{"formula": "(1-102) surface of α-Al2O3 with 0.8 HBr per nm² adsorbed on the clean surface", "case": "1.22 nm² supercell", "xc": "HSE06//r2SCAN+rVV10", "surface-modification-induced change in vacuum level relative to the electrostatic potential at the slab center [eV]": 0.56}
{"formula": "AlN(10-10) surface with each top-layer Al capped by one NH2 and each top-layer N by one H", "case": "band of the wag of NH2 bonded to Hf (mixed with the rock of NH2 bonded to Hf; one mode per cell) at the reacting site before the step N-H* + N-Hf(NH2)3* → (N)2Hf(NH2)2* + NH3 (earlier: HfCl4 binds at N-H and loses Cl as HCl, then NH3 replaces the grafted group's Cl with NH2, releasing HCl (three times)), 0.9 nm² surface cell", "xc": "rev-vdW-DF2", "remark": "less sure, as it couples to atoms that were held", "ω_harm [1/cm]": 402}
{"formula": "Al7BN8", "sg": "Cm", "case": "Ag_{i}, ordered structure, atoms exchanged with the bulk elements", "xc": "r2SCAN with HSE06 band edges", "remark": "a lower state may be missing; not checked against measurements", "formation energy with the Fermi level at midgap [eV]": 4.75, "most stable charge state with the Fermi level at midgap [e]": 1}
{"formula": "zinc-blende Si0.5Ge0.5", "case": "P_{Ge}–Sb_{Si} center, an ordered alloy, charge +1, spin 1/2, about C3v symmetry, nucleus: Si with 4 Ge at 2.38 to 2.40 Å, 6.44 Å from the atom with the most spin, mean of 3 alike", "xc": "r2SCAN on HSE06 geometries", "remark": "rough, as it's sensitive to the k-mesh; the isotropic part lacks core polarization", "²⁹Si isotropic hyperfine coupling constant [MHz]": -16.6, "axial spin-dipolar term b of the ²⁹Si A-tensor (A∥ = a_iso + 2b) [MHz]": -1.23}
{"formula": "polar orthorhombic hafnium oxide", "sg": "Pca2_1", "case": "C_{O}–V_{O} center, charge +1, spin 1/2, on the O site with 4 Hf at a mean 2.18 Å and the O site with 4 Hf at a mean 2.18 Å, about C1 symmetry, nucleus: O with 3 Hf at 2.03 to 2.13 Å, 2.78 Å from the atom with the most spin", "xc": "PBEsol on HSE06 geometries", "remark": "this charge is never the stable one; the electron may be partly the host's own", "isotropic part of the ¹⁷O hyperfine tensor [MHz]": -9.36, "¹⁷O anisotropic HFCC A_aniso (A∥ = A_iso + 2A_aniso) [MHz]": -7.47, "¹⁷O CQ [MHz]": 1.16, "Voronoi spin population of the atom [electrons]": 0.052}
{"formula": "non-crystalline In–Ga–Zn oxide with [In]:[Ga]:[Zn] = 2:1:3", "case": "In atom (neighbours O at 2.09, 2.21, 2.21, 2.23 and 2.37 Å; H at 1.88 Å; nearest metal Zn at 2.95 Å; 1.88 Å from the defect) at an O vacancy holding one H (charge -1; as H on metal; the missing O was bonded to 2 In, 1 Ga and 1 Zn; nearest metals In at 2.0 Å, In at 2.2 Å, Zn at 2.5 Å, Ga at 3.0 Å and Zn at 3.1 Å)", "xc": "HSE06 on r2SCAN geometries", "remark": "such values missed their lab check, which had only other elements; a learned potential made the glass; metals trap two of the electrons, and in HSE06 such forms are almost never as stable as charge +1", "¹¹⁵In quadrupole coupling C_Q (eQV_zz/h) [MHz]": -270, "quadrupole asymmetry parameter η": 0.68}
{"formula": "the reaction Ru(cymene)(chd)* → Ru(cymene)* + chd* on Ru(10-15) precovered with 5.9 CO per nm²", "case": "1.69 nm² cell, chd: 1,3-cyclohexadiene, cymene: p-cymene", "xc": "harmonic transition-state theory on r2SCAN+rVV10//rev-vdW-DF2", "remark": "the same calculation in rev-vdW-DF2 missed its lab check on clean surfaces' barriers; any barrier to entering the layer is left out; may be too fast, as any rise to the separated fragments isn't counted", "log10(sr) at 300 °C, with sr the reactive sticking coefficient without blocking by the layer": 0.0}
{"formula": "β-silicon nitride", "sg": "P6_3/m", "case": "Ta_{Si}", "xc": "r2SCAN with HSE06 band edges", "remark": "spin-orbit coupling matters here, and is left out; less sure for a partly filled d or f shell; an unsure finite-size correction; the host's gap may be too narrow; this method missed its lab check", "trap level Et − Ev (-1/-3) [eV]": 4.90, "trap depth Ec − Et (-1/-3) [eV]": 0.87}
{"formula": "non-crystalline In–Ga–Zn oxide with [In]:[Ga]:[Zn] = 3:1:1", "case": "O atom (bonded to 3 In and 1 Ga; 3.58 Å from the defect) at an O vacancy with one H 2.2 Å away (charge -1; as H on metal; the missing O was bonded to 4 In; the metals nearest to the vacant site are In at 1.8 Å, In at 2.0 Å, In at 2.4 Å, In at 2.6 Å and In at 3.7 Å)", "xc": "LAK on r2SCAN geometries", "remark": "such values missed their lab check; a learned potential made the glass; it may ionize in a larger cell; metals trap two of the electrons, and in HSE06 such forms are almost never as stable as charge +1", "¹⁷O quadrupolar coupling constant C_Q [MHz]": 2.38}
{"formula": "ordered Ga0.875Al0.125As", "sg": "F-43m", "case": "substitutional Bi impurity at the Al site, chemically ordered alloy", "xc": "r2SCAN with HSE06 band edges", "remark": "such peaks were too low in GaN", "luminescence peak if a centre of charge 0 captures a hole radiatively [eV]": 0.69}
{"formula": "a free-standing (110) film of 6 cation layers cut from tetragonal (P42/nmc) ZrO2", "case": "indexed on a 3.6 × 3.6 × 5.2 Å cell, with 1 H2O taken up on each face per 26 Å² cell", "xc": "r2SCAN on r2SCAN+rVV10 geometries", "remark": "the same calculation in r2SCAN+rVV10 missed its lab check; the bare film is only metastable; it may have no barrier to the lower form; only metastable", "ΔE_ads per H2O vs. the bare slab (exothermic if negative) [eV]": -1.795}
{"formula": "transition state of the gas-phase silylation MoH2Cp2 + SiHCl3 → MoH(SiCl3)Cp2 + H2", "case": "on the singlet potential energy surface", "xc": "ωB97X-D3(BJ)", "imaginary-mode wavenumber (magnitude) [1/cm]": 457, "hydrogen–silicon interatomic distance for the additional bond joining the reactants [angstrom]": 1.87, "H-Si Mayer bond order (extra bond between the reactants)": 0.28, "overall charge on the first reactant's atoms by Hirshfeld (stockholder) partitioning [e]": 0.23}
{"formula": "reaction Ti(CH3)Cl3(g) + Si2Cl6(g) + 5 H2(g) → TiSi2(s) + CH4(g) + 9 HCl(g)", "xc": "ωB97M-V with measured sublimation enthalpies and rev-vdW-DF2's formation energy of the solid", "remark": "this method missed its lab check", "ΔrH(298 K) [eV]": 4.78}
{"formula": "TiO2-terminated tetragonal SrTiO3(001), initially bare, with 7.4 O per nm² each replaced by 2 F", "case": "1.21 nm² supercell", "xc": "RPBE//r2SCAN+rVV10", "remark": "a rebuilt layer, which a real surface needn't reach; the slab may be too thin", "surface-modification-induced change in vacuum level relative to the electrostatic potential at the slab center [eV]": 0.00}
{"formula": "amorphous In-Ga oxide (In:Ga = 3:1)", "case": "O atom (bonded to 3 In and 1 Ga; 3.46 Å from the defect) at interstitial H (charge -1; as H on metal; nearest metals In at 1.9 Å, In at 1.9 Å, In at 2.4 Å, In at 3.1 Å and In at 3.2 Å)", "xc": "r2SCAN", "remark": "not checked against measurements; a learned potential made the glass; usually not the lowest form at this charge; without the cell's charged background, about 0.2 eV higher per unit of positive charge; with the core hole its sign may differ", "initial-state O 1s core-level binding energy shift relative to the O average in the defect-free film [eV]": 0.24, "initial-state oxygen 1s core-electron binding energy minus that of the same atom without the defect [eV]": -0.12}
{"formula": "Al(CH3CH(CH2)CH3)3 adsorbed on Al/Ni-terminated NiAl(110) precovered with 1.8 CH2CHCH2 per nm²", "case": "supercell area of 1.64 nm²", "xc": "RPBE//rev-vdW-DF2", "remark": "the same calculation in rev-vdW-DF2 missed its lab check on clean surfaces", "binding energy to the surface (negative if bound) [eV]": 0.71}
{"formula": "amorphous In-Zn oxide (In:Zn = 1:2)", "case": "11 O atoms (those within 4 Å of the defect) at an O vacancy (charge +2; the missing O was bonded to 2 In and 2 Zn; nearest metals Zn at 1.7 Å, In at 2.2 Å, In at 2.3 Å, Zn at 2.9 Å and Zn at 3.2 Å)", "xc": "r2SCAN", "remark": "not checked against measurements; a learned potential made the glass; without the cell's charged background, about 0.2 eV higher per unit of positive charge", "average O 1s XPS binding-energy shift (initial-state approximation, referenced to the same atoms without the defect) [eV]": 0.05}
{"formula": "α-cristobalite SiO2(101) surface with 2.4 OSi(CH3)3 and 2.4 OH groups per nm²", "case": "C atom (in a molecule with no bond to the surface; bonded to H and 2 N) of intact adsorbed imidazole, coverage 0.61 × 10¹⁴ cm⁻²", "xc": "PBEsol ΔSCF on r2SCAN+rVV10 geometries", "remark": "its lab check passed, but had no case like this; one of several forms of this termination", "C 1s BE (vs. E_vac of the adsorbate-free surface, one-point calibration to experiment) [eV]": 291.12}
{"formula": "cadmium telluride", "case": "Na_{Cd}, charge -1, atom: Te with 3 Cd at 2.79 Å and 1 Na at 2.95 Å, 2.9 Å from the defect", "xc": "r2SCAN", "Te Bader charge q (ground state) [e]": -0.72, "defect-induced change in the Bader charge on tellurium [e]": -0.11}
{"formula": "OH-terminated anatase TiO2(001) (4.7 terminal OH nm⁻²)", "case": "surface Ti atom (bonded to 5 O, and to O of the adsorbate; 1.5 Å below the adsorbate-free surface's top heavy atom) beside the adsorbed product of the step O-Ti(OMe)3* + H2O → O-Ti(OH)(OMe)2* + MeOH (earlier: Ti(OMe)4 monomer binds at O-H and loses OMe as MeOH), coverage 0.78 × 10¹⁴ cm⁻²", "xc": "r2SCAN ΔSCF on r2SCAN+rVV10 geometries", "remark": "its lab check passed, but had no case like this; the real surface's full reconstruction is left out; the product may have lower forms; less sure for a transition metal in a compound", "XPS chemical shift of Ti 2p3/2 from the substrate component [eV]": -0.08, "initial-state Ti 2p3/2 chemical shift referenced to the substrate signal [eV]": -0.10, "final-state contribution to the Ti 2p3/2 core-level shift relative to the substrate peak [eV]": 0.02}
{"formula": "F on O's site in amorphous Ga-Zn oxide (Ga:Zn = 1:5)", "case": "at an O site originally bonded to Ga at 1.82 Å, Zn at 1.96 Å, Zn at 2.02 Å, Zn at 2.38 Å", "xc": "r2SCAN", "remark": "a learned potential made the glass; not checked against measurements; one site in one model", "Fermi level, counted upwards from the conduction band minimum, at which the ion takes two electrons and parts into a neutral O vacancy and a distant ion (charge +1) [eV]": 0.40}
{"formula": "CH2C(O)CHCCH on Al/Ir-terminated IrAl(110) at an initial Al adatom coverage of 11.7 × 10¹⁴ cm⁻²", "case": "supercell area of 1.02 nm²", "xc": "RPBE//rev-vdW-DF2", "remark": "the same calculation in rev-vdW-DF2 missed its lab check on clean surfaces; the surface itself rearranges", "ΔEf (vs. CH4(g), H2O(g), H2(g)) [eV]": 6.07, "adsorption energy penalty vs. the clean surface (positive = weaker binding) [eV]": -0.99}
{"formula": "interstitial carbon near the 4H-SiC(0001)/Al2O3 interface", "case": "2.8 Å into the amorphous Al2O3 from interface 1, the Si face, (0001), of 4H-SiC against Al2O3, bonded to 1 Al + 2 O at charge +2, bonded to 2 Al + 1 H + 1 O at charge -2", "xc": "HSE06", "remark": "one site in one model; its rebonding leaves an atom further out short of a bond; the defect moves or rebonds away from this site", "total spin moment in charge state 0 [μ_B]": 0.00, "d(C–H), shortest bond of the C atom, q = 0 [angstrom]": 1.107, "IAO atomic charge of C for the defect in charge state 0 [e]": -0.63}
{"formula": "θ-TaN(0001), with a full layer of NH in the places of the next N", "case": "reaction N-H* + InMe3 → N-InMe2* + CH4 (first ligand exchange), 0.89 nm² supercell", "xc": "RPBE//r2SCAN+rVV10", "remark": "not checked against measurements; a structure isn't fully relaxed; its electronic state is in doubt", "reaction energy ΔE, separated reactants → adsorbed products (before desorption) [eV]": -0.07, "energy needed to release the adsorbed product into the gas phase [eV]": -0.15}
{"formula": "adsorbate-free Cu(100)", "case": "surface Cu atom (bonded to 8 Cu, and to N of the adsorbate; 0.1 Å above the adsorbate-free surface's top heavy atom; one of 4 alike) beside adsorbed atomic N, coverage 0.99 × 10¹⁴ cm⁻²", "xc": "PBEsol ΔSCF on r2SCAN+rVV10 geometries", "Cu 2p3/2 BE (vs. EF, one-point calibration to experiment) [eV]": 932.60, "XPS chemical shift of Cu 2p3/2 from the substrate component [eV]": -0.21}
{"formula": "Si(001)-(2×1):H surface (termination intact outside the sites involved)", "case": "those unreacted Si-H bonds that were held in place (14 per cell) around the step Cl* + H* → HCl(g) (with one atom from each of two neighbouring top atoms that aren't dimerised (GeH-Cl and GeH-H); each site atom also has an outer H), 2.4 nm² surface cell", "xc": "finite-field PBEsol", "remark": "not checked against measurements; each bond is taken as a local mode", "integrated molar absorption coefficient summed over their IR stretching bands (before the step, field normal to the surface) [km/mol]": 157}
{"formula": "anatase-type TiO2 doped with 1 Ti-site In and 1 O-site Cl per 16 formula units", "case": "lowest-energy config. found, stress = 0, SG Pm, ideal anatase axes a ≤ b", "xc": "r2SCAN+rVV10", "remark": "not checked against measurements", "lattice parameter a [angstrom]": 3.767, "cell length b [angstrom]": 3.863, "c [angstrom]": 9.639, "formula unit volume Vfu [Å3]": 35.06, "maximum angular distortion of the unit cell from 90° [deg]": 0.1}
{"formula": "amorphous In-Ga mixed oxide with a molar In-to-Ga ratio of 1:5", "case": "O atom (bonded to 1 In and 2 Ga; 3.99 Å from the defect) at an O vacancy (charge +2; the missing O was bonded to 1 In and 2 Ga; nearest metals In at 1.9 Å, Ga at 2.0 Å, Ga at 2.6 Å, Ga at 2.7 Å and In at 3.3 Å)", "xc": "LAK on r2SCAN geometries", "remark": "such values missed their lab check; a learned potential made the glass; includes a lasting rearrangement of the glass", "¹⁷O quadrupolar coupling constant C_Q [MHz]": 5.65}
{"formula": "SiH2(NHtBu)2 adsorbed on fluorinated bixbyite Y2O3(111), with 3.1 bridging F per nm²", "case": "adsorbed without dissociation, 0.52/nm²", "xc": "HSE06-D3//r2SCAN+rVV10", "remark": "not checked against measurements", "ΔE_ads (negative means binding) [eV]": -2.48}
{"formula": "zinc-blende InP", "sg": "F-43m", "case": "Be on In's site next to P on In's site, charge +1, Cs symmetry, local vibrational mode: the 14th highest of 14 found about its light atoms, in a phonon gap", "xc": "r2SCAN", "remark": "its lab check passed, but had no case like this; further local modes may be missing; the cell may be too small", "harmonic vibrational wavenumber [1/cm]": 189}
{"formula": "hydroxylated hexagonal La2O3(0001) surface with 10.0 OH/nm²", "case": "band of the antisymmetric La-O stretch of OH bonded to three La (mixed with the bend of OH bonded to three La; 2 modes per cell) at the reacting site after the step O-H* + MoO2Cl2 → O-MoO2Cl* + HCl, 1.2 nm² surface cell", "xc": "r2SCAN+rVV10", "remark": "such values missed their lab check in r2SCAN+rVV10; one of several forms of this termination; the product may have lower forms; less sure, as it couples to atoms that were held", "harmonic band position averaged over modes with intensities as weights [1/cm]": 411}
{"formula": "HfF4(100) facet", "case": "reaction Hf* + 4 F* + 2 THF(g) → Hf vacancy + HfF4(THF)2(g) at a top Hf atom (originally bonded to 6 F), 1.52 nm² supercell", "xc": "HSE06-D3(BJ)//r2SCAN+rVV10", "remark": "not checked against measurements", "overall ΔE per removed atom [eV]": 1.43}